Simulation summary

PBEsol ΔSCF on r2SCAN+rVV10 geometries predicts that a C atom (in C6H18N3Ti; bonded to 3 H and N; one of 6 alike) of the adsorbed product of the step O-H* + Ti(NMe2)4 → O-Ti(NMe2)3* + HNMe2 on Ge(100)-(2×1) slab with one OH at the same end of every dimer in a row and one H at the opposite end (coverage 0.78 per nm²) (remark: its lab check passed, but had no case like this; the product may have lower forms) has a core-level C 1s binding energy (from the vacuum level of the adsorbate-free surface, calibrated to one measured line) of 289.80 eV.

RPBE ΔSCF on r2SCAN+rVV10 geometries gives a C atom (bonded to H and 2 C, and to Si of the surface) of intact adsorbed CoCp2 on NiSi(010) (clean surface, Pnma indexing, b = shortest axis) (coverage 0.89 per nm²) (remark: its lab check passed, but had no case like this; the thin slab distorts; the surface is metastable, as it has a lower form; partly dissociated, with a bond stretched by over 18%; a bond of the surface opens) a core-level C 1s binding energy (from the Fermi level, calibrated to one measured line) of 284.29 eV.